r2SCAN meta-GGA gives an O atom (bonded to 2 In and 2 Ga; 3.49 Å from the defect) at interstitial H (charge +1; as a hydroxyl; nearest metals Ga at 2.6 Å, Ga at 2.6 Å, Ga at 2.7 Å, Ga at 3.1 Å and In at 3.3 Å) in amorphous oxide of In and Ga in the atomic ratio 1:2 (remark: such values missed their lab check; a learned potential made the glass; includes a lasting rearrangement of the glass) a ¹⁷O NMR quadrupolar coupling parameter C_Q of 3.38 MHz and an EFG asymmetry parameter η of 0.29.

HSE06 hybrid DFT predicts that C on Si's site near the interface of nitrided SiO2 on the polar faces of 4H-SiC (defect 1.9 Å deep in amorphous SiO₂ from interface no. 2, nitridated SiO₂ on the C face of (000-1) 4H-SiC, at a site bound to 4 O) (remark: one site in one model; includes a wider rearrangement of the stack; its rebonding leaves an atom further out short of a bond; involves a charge that breaks a bond of the interface's own; not converged with the cell's size; this method missed its lab check; includes rebonding) has a vertical transition level for charge -1 to 0 above the VBM of 4H-SiC of 0.07 eV, a Franck-Condon relaxation energy in charge state 0 after the vertical transition from -1 of 1.88 eV and a configuration-coordinate difference ΔQ between the 0 and -1 charge states of 21.8 amu^½ Å.

HSE06+rVV10 on r²SCAN+rVV10 geometries gives single Sr atom on free-standing monolayer 1H-MoTe₂ with one Te of the top layer substituted by O (adsorbed from above, 63-atom sheet supercell) an ε_HOMO relative to E_vac on the atom's side of -4.11 eV and a LUMO energy referenced to vacuum at the atom-bearing face of -3.18 eV.

r²SCAN+rVV10 with HSE06 band edges gives a W dopant on a Mg site in ordered Mg₀.₇₅Cd₀.₂₅Te (space group No. 215) (atomically ordered alloy) an E_ZPL (electron capture, initial charge +2) of 1.69 eV, an E_rel (e⁻ capture at q = +2) of 0.30 eV, an avg. phonon energy (e⁻ capture at q = +2) of 20 meV, a Huang–Rhys factor S (lower bound, electron capture, q = +2) of 15.4, a classical electron capture barrier for charge state +2 of 1.58 eV and a PL FWHM (300 K, electron capture, initial charge +2) of 0.30 eV.

HSE06 on r²SCAN+rVV10 geometries predicts that a free-standing (100) slab of cubic (Fm-3m) HfO₂ with 6 cation layers (each surface carrying 1 added H₂O per 25 Å²) (remark: not checked against measurements; the film left that phase as it relaxed, and what it became depends on the search; sensitive to the arrangement of H) has a size of the vacuum-level shift from one face to the other of 0.00 eV.

r²SCAN with semicore states gives an O atom (bonded to 2 In and 2 Zn at 1.93 to 2.30 Å) in amorphous oxide of In and Zn in the atomic ratio 1:5 (pristine structure from quench run 6) (remark: such values missed their lab check; a learned potential made the glass) a ¹⁷O NMR quadrupolar coupling parameter C_Q of -2.47 MHz.

rev-vdW-DF2//r²SCAN+rVV10 gives the etch step (*NH)(*O)SiF2 + HF(g) + NH3(g) → (*NH)SiF3 + *OH + NH3(g) (HF breaking the Si-O back bond, with NH3 as the proton's relay; once the site has reacted with 1 HF) on amorphous Si2N2O with 1.7 NH2, 3.4 OH and 3.4 NH per nm² (at the Si that starts bonded to F at 1.58, F at 1.60, O at 1.62 and N at 1.68 Å, whose 1.62 Å bond breaks, 1.18 nm² cell) (remark: not checked against measurements; a proton is already shared or passed in the adsorbed state; one patch of a glass that a learned potential made; one site of one small amorphous model; the surface is metastable, as it has a lower form) a simultaneous adsorption energy of both reactant molecules (below zero when bound) of -1.58 eV.

r²SCAN+rVV10 predicts that the reaction NH3(g) → N(surface) + 3/2 H2(g) on otherwise bare NiSi(010) slab (Pnma, with b the smallest lattice parameter) carrying 14.2 N adatoms per nm² (cell area 1.13 nm²) (remark: not checked against measurements; a rebuilt layer, which a real surface needn't reach; the starting surface has a lower form) has a mean ΔE_rxn from zero up to this coverage of -0.03 eV.

harmonic transition-state theory on r²SCAN+rVV10//rev-vdW-DF2 gives the reaction Rh(acac)(cod)* → Rh(cyclo[CCH2CH2CHCHCH2CH2CH])(acac)* + H* on Rh(211) precovered with 5.6 Al per nm² (1.78 nm² cell, acac: acetylacetonate, cod: 1,5-cyclooctadiene) (remark: the same calculation in rev-vdW-DF2 missed its lab check on clean surfaces' barriers; it may split as it lands; the slab's lower magnetic state isn't used; may be too fast, as any rise to the separated fragments isn't counted) a log10 of the rate constant of the forward reaction in s⁻¹ at 200 °C of 8.4, a log10 of the rate constant of the forward reaction in s⁻¹ at 300 °C of 9.5 and a log10 of the rate constant of the forward reaction in s⁻¹ at 400 °C of 10.2.

LAK on r²SCAN geometries predicts that an O atom (bonded to 1 In, 1 Ga and 1 Zn at 1.80 to 2.12 Å) in amorphous In-Ga-Zn oxide (In:Ga:Zn = 1:1:2) (defect-free, quenched sample 7) (remark: such values missed their lab check; a learned potential made the glass) has a ¹⁷O NMR quadrupolar coupling parameter C_Q of 4.89 MHz.

LAK on r²SCAN geometries gives an O atom (bonded to 4 Zn; 3.42 Å from the defect) at interstitial H (charge -1; as a hydroxyl; nearest metals Zn at 2.6 Å, In at 2.7 Å, Ga at 2.8 Å, Zn at 2.8 Å and In at 2.8 Å) in amorphous In-Ga-Zn oxide (In:Ga:Zn = 5:1:6) (remark: such values missed their lab check; a learned potential made the glass; it may ionize in a larger cell; metals trap two of the electrons, and in HSE06 such forms are almost never as stable as charge +1) a ¹⁷O NMR quadrupolar coupling parameter C_Q of -1.89 MHz.

rev-vdW-DF2 predicts that the reaction HCOOH* → COOH* + H* on Ru(0001) precovered with 1.9 chd per nm² (1.59 nm² cell, chd: 1,3-cyclohexadiene) (remark: this method missed its lab check on clean surfaces' barriers; the clean surface's cell may differ in width) has a TS energy shift, covered minus clean surface, gas-referenced of 0.10 eV.